DFT results

r²SCAN+DMFT at 600 K with a fixed double counting run on tetragonal Co14Ni (space group #136), double counting: fixed, kelvin: 600 finished: magnetic ions' share of the states at the poorer edge of the gap by DMFT, taken as 0 if there is no gap or a wide band sets it = 0.00 %
r²SCAN+DMFT at 600 K with a fixed double counting run on orthorhombic MnCoSi (space group #62), double counting: fixed, kelvin: 600 finished: magnetic ions' share of the states at the poorer edge of the gap by DMFT, taken as 0 if there is no gap or a wide band sets it = 0.00 %